BaCu3Ge2 (P6/mmm) was studied in DFT-r2SCAN, where its cell volume per atom equals 18.6 Å³/atom. Within DD-r2SCANH with spin-orbit coupling, orthorhombic Ba3Ti2O7 (Fmm2, no. 42) is found to have a DD-r²SCANH E_g(min. direct) − E_g(fundamental) of 0.12 eV. Within Boltzmann equation in r2SCAN, hexagonal Y2CSe (P63/mmc, no. 194) (temperature: 300) is found to have a directionally averaged lattice thermal conductivity κ_L at 300 K from the r2SCAN phonon BTE of 8.42 W/m·K, a 300 K lattice thermal conductivity (LTC) in the lowest-κ direction from r2SCAN Boltzmann transport calculations of 7.99 W/m·K, a ratio of κ_L in the most conductive direction to that in the least conductive at 300 K (Boltzmann transport, r²SCAN) of 1.08, a mean ratio of phonon line width to phonon frequency at 300 K (DFT-BTE, r2SCAN) of 1.76 % and a Wigner coherence term as a fraction of the total lattice thermal conductivity at 300 K (r2SCAN, Boltzmann transport) of 2.04 %. In experiments on HfO2 (monoclinic, P21/c), the band gap is 5.7 eV. cubic HfO2 (Fm-3m) was studied in DFT-r2SCAN, where its calculated band gap equals 4.30 eV.